intermetallic RuRh$_{2}$Pt (I-4m2)
functional: HSE
lowest optical phonon frequency at Γ (imaginary shown as negative): 152.4 cm-1

ordered TiSi$_{0.25}$Ge$_{0.75}$ (Cm), on the lattice of Sn4SiGe3
functional: TASK
density of states N(E) averaged over approximately E$_{F}$ ± 0.2 eV: 0.559 states/eV per atom
spin polarization around the Fermi energy: 29.41 %
maximum spin magnetic moment on a single atom: 1.163 Bohr magnetons

RbKAu2S2 (Amm2)
functional: MACE-MPA-0 (machine-learned potential)
cell volume per atom: 31.4 Å3/atom

NbPt2Se3Te3 (P3m1)
functional: r²SCAN+D3(BJ)
ΔH$_{f}$: -0.44 eV per atom